DFT results

GaN, N vacancy next to a Be atom occupying a Ga lattice site (V_N–Be_Ga), charge +2, Cs symmetry, local vibrational mode: the 2nd highest of 5; r2SCAN; kinetic energy distribution (KED) fraction for the Be atom in the defect 0.48; fractional contribution to the kinetic energy of the mode from one nitrogen atom located 1.71 Å from the defect beryllium 0.13; mode kinetic energy fraction on N at 1.69 Å from the defect Be atom (higher value of 2 such neighbors) 0.09; kinetic energy distribution (KED) fraction for the more weakly contributing of 2 N atoms located 1.69 Å from the defect Be 0.08; vibration angle of the defect's Be atom with respect to the c-axis 21 deg
α-quartz GeO2 [P3121], interstitial H next to interstitial H, charge 0, C2 symmetry, local vibrational mode: the 3rd highest of 5, a rattling of H2 mixed with its rotation, which is far from harmonic, in a phonon gap; r2SCAN; fractional contribution of one of the defect's two hydrogen atoms to the kinetic energy of the mode 0.83; fractional contribution to the mode's kinetic energy from the defect's other hydrogen atom 0.13; angle of the mode eigenvector to the crystallographic c axis at one of the defect's two hydrogen atoms 70 deg
InP, H interstitial defect next to an O atom occupying a P lattice site (H_i–O_P), charge +2, Cs symmetry, local vibrational mode: the 4th highest of 5, in a phonon gap; r2SCAN (remark: the structure may be metastable in r2SCAN); kinetic energy distribution (KED) fraction for the O atom in the defect 0.72; mode kinetic energy fraction on In at 2.29 Å from the defect O atom (higher value of 2 such neighbors) 0.09; kinetic energy distribution (KED) fraction for the more weakly contributing of 2 In atoms located 2.29 Å from the defect O 0.09; angle of the mode eigenvector to a ⟨100⟩ axis at the defect's oxygen atom 19 deg
ZnO, Na atom occupying a Zn lattice site next to a N atom occupying an O lattice site (Na_Zn–N_O), charge +4, C1 symmetry, local vibrational mode: the 4th highest of 5 found about its light atoms, mostly of atoms other than the defect's N, in a phonon gap; r2SCAN (remark: further local modes may be missing); fractional contribution to the kinetic energy of the mode from one oxygen atom located 1.27 Å from the defect nitrogen 0.35; kinetic energy distribution (KED) fraction for one sodium atom 2.67 Å from the defect's nitrogen 0.27; kinetic energy distribution (KED) fraction for the N atom in the defect 0.09; squared amplitude of the normalized mass-weighted eigenvector on an O atom close to the defect 0.07; fractional contribution to the kinetic energy of the mode from one oxygen atom located 1.25 Å from the defect nitrogen 0.04
4H-SiC [P63mc], vanadium (V, which isn't a vacancy) on Si's site next to interstitial C, 4H polytype, charge +3, Cs symmetry, local vibrational mode: the 2nd highest of 4; r2SCAN (remark: may lie within the host's longitudinal optical band); fraction of the mode's kinetic energy on one C atom 1.41 Å from the defect C (larger fraction of 2 such atoms) 0.52; fraction of the mode's kinetic energy on a C atom 1.41 Å from the defect C (smaller fraction of 2 such atoms) 0.27; kinetic energy distribution (KED) fraction for the C atom in the defect 0.10
HfO2 [Pca21], Y on Hf's site next to interstitial H, charge +1, C1 symmetry, local vibrational mode: the 2nd highest of 2, a bend or wag of H across its bond to O; r2SCAN; kinetic energy distribution (KED) fraction for the H atom in the defect 0.93; fractional contribution to the kinetic energy of the mode from one oxygen atom located 0.97 Å from the defect hydrogen 0.04
c-In2O3, O self-interstitial next to a Si atom occupying an In lattice site (O_i–Si_In), charge +2, C1 symmetry, local vibrational mode: the 5th highest of 5, in a phonon gap; r2SCAN (remark: may lie within the host's longitudinal optical band); fractional contribution to the kinetic energy of the mode from one oxygen atom located 1.78 Å from the defect silicon 0.15; fractional contribution to the kinetic energy of the mode from one oxygen atom located 1.77 Å from the defect silicon 0.12; kinetic energy distribution (KED) fraction for the Si atom in the defect 0.08; fractional contribution to the kinetic energy of the mode from one oxygen atom located 1.74 Å from the defect silicon 0.08; kinetic energy distribution (KED) fraction for the O atom in the defect 0.08; fractional contribution to the kinetic energy of the mode from one oxygen atom located 1.91 Å from the defect silicon 0.05
alpha-Al2O3, La atom occupying an Al lattice site next to a C atom occupying an Al lattice site (La_Al–C_Al), charge -2, C1 symmetry, local vibrational mode: the highest of 2; r2SCAN; kinetic energy distribution (KED) fraction for the C atom in the defect 0.53; fractional contribution to the kinetic energy of the mode from one oxygen atom located 1.41 Å from the defect carbon 0.33; fractional contribution to the kinetic energy of the mode from one oxygen atom located 1.45 Å from the defect carbon 0.08; vibration angle of the defect's C atom with respect to the c-axis 56 deg
hexagonal La2O3, H interstitial defect next to a Hf atom occupying a La lattice site (H_i–Hf_La), charge 0, at a 4-fold site of O, Cs symmetry, local vibrational mode: the 4th highest of 5, mostly of atoms other than the defect's H; r2SCAN; fractional contribution to the kinetic energy of the mode from one oxygen atom located 2.65 Å from the defect hydrogen 0.29; fraction of the mode's kinetic energy on a nearby O atom (largest contribution among 3 such atoms) 0.09; normalized kinetic energy distribution (KED) weight of the O atom contributing 2nd most to the mode out of 3 nearby 0.09; mode kinetic energy fraction on the 3rd-largest contributor of 3 nearby O atoms 0.09